formula; case; theory; remark; ΔBE(C 1s) vs. C bonded to 3 H and C in GaEt3(g) [eV]
low-cristobalite SiO₂ (101) facet terminated by single silanols at 4.9/nm²; "C atom (in C4H10Ga; bonded to 3 H and C; one of 2 alike) of the adsorbed product of the step O-H* + GaEt3 → O-GaEt2* + C2H6, θ = 0.61 nm⁻²"; HSE06 ΔSCF on r2SCAN+rVV10 geometries; "not checked against measurements; the product may have lower forms"; -0.47